* bare Ru(0001), surface Ru atom (bonded to H and 9 Ru; level with the adsorbate-free surface's top heavy atom; one of 6 alike) beside the adsorbed product of the step SiH3* → SiH2* + H* (earlier: SiH4 dissociates at its bond to H), coverage 0.99 per nm²: r2SCAN ΔSCF on r2SCAN+rVV10 geometries (remark: its lab check passed, but had no case like this; the product may have lower forms) Ru 3d5/2 XPS peak position on a Fermi-referenced binding-energy scale calibrated with one measured line 279.70 eV, Ru 3d5/2 BE shift from the substrate signal -0.30 eV, Ru 3d5/2 BE shift from the substrate line (initial-state part only) -0.23 eV, final-state contribution to the Ru 3d5/2 core-level shift relative to the substrate peak -0.07 eV